Task: estimate the r2SCAN meta-GGA result for Mo2ScB2 (P4/mbm).
Answer: interband contribution to ε2 at 0.5 eV 32, interband contribution to ε2 at 0.75 eV 24, interband contribution to ε2 at 1 eV 21, interband contribution to ε2 at 1.25 eV 17, interband contribution to ε2 at 1.5 eV 20 and interband contribution to ε2 at 2 eV 30

Task: estimate the r2SCAN meta-GGA result for Rb2In7Bi (P-4m2).
Answer: interband contribution to ε2 at 0.5 eV 45, interband contribution to ε2 at 0.75 eV 25, interband contribution to ε2 at 1 eV 21, interband contribution to ε2 at 1.25 eV 19, interband contribution to ε2 at 1.5 eV 15 and interband contribution to ε2 at 2 eV 20